First-principles data

compound  symmetry  system  theory  calculated band gap [eV]
HfTi7N8  P2/m  -1.5% equibiaxial strain in (100)  r2SCAN  0.0